First-principles data

| formula | space group | case | method | remark | result |
|---|---|---|---|---|---|
| InGa3Al3As7 (indium gallium aluminum arsenide) | #160 | biaxial ε_∥ = -0.75%, (0001) plane | r²SCAN+D4 | - | theoretical smallest direct gap 0.942 eV |
| Pb2Sn2HgS5 (lead tin mercury sulfide) | #8 | - | r2SCAN meta-GGA | - | formation energy -0.47 eV per atom |
| LiLa2O3H | #71 | +3% [100]/[010] shear strain | MS-PBEl | - | hole mass (harmonic mean over directions) 0.974 m_e |
| GaBN2 | P3m1 | - | PBEsol+SOC | - | electron effective mass 0.38 electron masses |
| SnIn2Se2Te2 | #119 | - | DFT (PBEsol) | - | volume 28.2 Å³ per atom |
| Cd3ZnS4 (cadmium zinc sulfide) | #166 | P = 4 GPa | r2SCAN meta-GGA | - | lattice constant a 3.730 Å; lattice constant c 36.84 Å; density 5.957 g/cm³; mean distance to the nearest neighbour 2.626 Å; shortest distance from Zn to its first shell of neighbours 2.547 Å; longest distance from Zn to its first shell of neighbours 2.547 Å |
| GaB2N2Sb | #42 | - | rev-vdW-DF2 | doubtful: it relaxed to a cell whose proportions differ from the given one's by over 8% | formation energy -0.11 eV per atom |
| C14H4S12 | #2 | - | HSE06+D3 | - | theoretical smallest direct gap 2.158 eV |
| NaIn4I5 (sodium indium iodide) | #166 | - | PBE0 | - | theoretical smallest direct gap 2.681 eV |
| CrV3P4 (chromium vanadium phosphide) | #6 | biaxial ε_∥ = +2%, (001) plane | r2SCAN meta-GGA | - | lattice constant a 5.545 Å; lattice constant b 3.217 Å; lattice constant c 5.981 Å; density 5.116 g/cm³; mean distance to the nearest neighbour 2.324 Å; shortest distance from P to its first shell of neighbours 2.299 Å |
| osmium hexafluoride | #162 | - | r²SCAN+D3(BJ) | - | theoretical band gap 0.00 eV |
| Sc-Fe-Al compound Sc4FeAl3 | #123 | biaxial ε_∥ = +0.8%, (001) plane | OFR2 | - | density of states within about 0.2 eV of the Fermi level 0.334 states/eV per atom; mean in-plane stress, positive in tension 0.851 GPa |
| Fe-Pt-Ni compound FePt6Ni | #123 | (001)-plane biaxial strain: +2%, cell clamped out of plane | r2SCAN meta-GGA | - | theoretical band gap 0.00 eV |
| Ti-Au compound TiAu3 | #221 | - | DFT (PBEsol) | - | lowest optical phonon at the zone centre (negative if imaginary) 58.79 cm⁻¹ |
| GePb8C | #160 | - | WC | - | density of states within about 0.2 eV of the Fermi level 0.342 states/eV per atom |
| HfZrSn2S8 (hafnium zirconium tin sulfide) | #10 | - | PET-OMat-S+D3(BJ) (machine-learned potential) | - | volume 22.3 Å³ per atom |
| Zr-Pd compound Zr3Pd | #223 | - | TM | - | formation energy -0.27 eV per atom |
| Ag-Cu-In compound Ag2CuIn4 | #12 | - | r2SCAN meta-GGA | - | volume 21.2 Å³ per atom |
| Hf2Co3Si (hafnium cobalt silicide) | #194 | - | HSE06 hybrid DFT | - | bulk modulus 205 GPa |
| hcp Al | P63/mmc | +1.8% shear strain between [0001] and [11-20] | DFT (PBEsol) | - | density of states within about 0.2 eV of the Fermi level 0.422 states/eV per atom; mean Fermi velocity 14.57 10⁵ m/s |
| Mg-Au-Al compound MgAu2Al | #225 | - | DFT-LDA | - | formation energy -0.53 eV per atom |
| Mg2Hg2ZnTe5 | R3m | - | DFT (PBEsol) | - | density of states within about 0.2 eV of the Fermi level 0.444 states/eV per atom |
| Co-Ni compound Co2Ni3 | #71 | - | r2SCAN meta-GGA | - | density of states within about 0.2 eV of the Fermi level 0.784 states/eV per atom; spin polarisation near the Fermi level -65.88 %; largest spin moment on one atom 1.936 μB |
| YNiAl4Si2 (yttrium nickel aluminum silicide) | #166 | - | PET-OMat-S (machine-learned potential) | - | formation energy -0.43 eV per atom |